Simulation summary

Q: What does HSE06 on r2SCAN geometries give for an O atom (bonded to 2 Ga and 1 Zn at 1.81 to 1.97 Å) in amorphous InGaZnO4 (cooled at 270 K/ps) (defect-free, quenched sample 8) (remark: such values missed their lab check; a learned potential made the glass)?
A: The quadrupole coupling C_Q of ¹⁷O is 5.21 MHz.